MoWS4 (P-6m2) was studied in GFN1-xTB (tight binding) (remark: doubtful: it relaxed to a cell whose proportions differ from the given one's by over 8%), where its B0 equals 59 GPa.
gallium antimonide was studied in PBE, where its B0 equals 45 GPa. Experimentally, it has a bulk modulus of 56 GPa (zincblende).
GaInMn6C2 (R-3m) (2 + 2 superlattice) was studied in PET-OMat-S (machine-learned potential), where its B0 equals 130 GPa.
Cu3NiCo4 (P2) was studied in MACE-MPA-0 (machine-learned potential), where its B0 equals 177 GPa.
Hf2SiGeO8 (Cmmm) (1 + 1 superlattice) was studied in SevenNet-l3i5 (machine-learned potential), where its B0 equals 224 GPa.
Mg2CdAs2 (P-4m2) was studied in MACE-MPA-0 (machine-learned potential), where its B0 equals 53 GPa.
NiPdCoMn (Pmmm) was studied in SevenNet-l3i5 (machine-learned potential), where its B0 equals 139 GPa.
Within PET-OMat-S+D3(BJ) (machine-learned potential), MgSn2I3Br3 (P31m) (1 + 1 superlattice) is found to have a B0 of 26 GPa.
Ni2PtPdCo2 (P3m1) (1 + 1 superlattice) was studied in PET-OMat-S (machine-learned potential), where its B0 equals 195 GPa.
Within PBEsol, gallium arsenide is found to have a B0 of 69 GPa. As measured, GaAs (F-43m) has a bulk modulus of 75 GPa (cubic).
CsKPtC2 (P2/c) (2 + 2 superlattice) was studied in PET-OMAD-S (machine-learned potential), where its B0 equals 40 GPa.
TiVGe2 (Immm) was studied in PET-OMat-S (machine-learned potential), where its B0 equals 128 GPa.